PBE+rVV10L gives TaReMoP$_3$ (P-6) an E$_{form}$ of -0.63 eV atom⁻¹.
PET-MAD-S 1.6 (machine-learned potential) predicts that YScGaN$_3$ (P3m1) has an E$_{form}$ of -1.40 eV atom⁻¹.
MACE-MPA-0 (machine-learned potential) predicts that MgPb$_3$S$_4$ (Pm-3m) has an E$_{form}$ of -0.64 eV atom⁻¹.
PET-OMAD-S (machine-learned potential) gives RbAg$_3$Cl$_4$ (Pm-3m) an E$_{form}$ of -0.67 eV atom⁻¹.
DFT-PBEsol predicts that In$_3$PAsSb (Imm2) has an E$_{form}$ of -0.12 eV atom⁻¹.
MACE-MPA-0 (machine-learned potential) gives Ga$_2$AlAs$_2$Sb (I-4m2) an E$_{form}$ of -0.31 eV atom⁻¹.
PW91 gives TiWN (I4$_1$md) (remark: doubtful: it includes the strain energy of another functional's geometry) an E$_{form}$ of -0.78 eV atom⁻¹.
WC predicts that NaN3 (C2/m) has an E$_{form}$ of -0.13 eV atom⁻¹. Experiment gives NaN3 (R-3m) a formation enthalpy of 21.7 kJ/mol, or 0.0562 eV/atom (298.15 K).